DFT results

[r2SCAN meta-GGA] BaThCuZnSi2 in P21/m: shear modulus of elasticity = 47 GPa, Young's modulus (Y) = 116 GPa
[DD-r2SCANH with spin-orbit coupling] PbAl2O4 in Ama2: computed bandgap = 6.27 eV
[r2SCAN+rVV10] WSeS in P31c, (10-10) surface: surface energy σ = 1.84 J m⁻²
[a search for hops corrected in HSE06 (with a learned potential, which alone relaxed some or all structures)] Na2MgCl4 in Fd-3m, ion: Mg, by: vacancy, directions: 1 (remark: here with no correction for the supercell's size): activation energy for magnesium migration by the vacancy mechanism along the most favourable path, calculated with HSE06 = 0.52 eV
[HSE06 hybrid DFT] Cu2NiSiTe4 in I-42m (remark: the magnetic order is undecided): maximum atomic magnetic moment μ_max = 1.02 μ_B, volume magnetization μ0M = 0.00 T, FM stabilisation energy against the most favourable competing order = -16 meV per magnetic atom
[r2SCAN meta-GGA] SrIn2P2 in P63/mmc: high-frequency dielectric constant = 9.95
[r2SCAN+rVV10] Ca2SnS4 in Pnma, (001)-oriented surface: surface energy σ = 0.74 J m⁻²
[r2SCAN meta-GGA] Hf3CN2 in Immm: compression modulus = 269 GPa
[r2SCAN meta-GGA] Na4PtO5 in I4/m: ΔEf = -1.18 eV atom⁻¹
[r2SCAN meta-GGA] TiRh3Al2 in Cmme: ΔEf = -1.09 eV atom⁻¹
[r2SCAN meta-GGA] Sr2CuGaO3S in P4/nmm: shear modulus of elasticity = 59 GPa, Young's modulus (Y) = 148 GPa
[r2SCAN meta-GGA] TmLuCl6 in C2: cell volume per atom = 30.5 Å³ per atom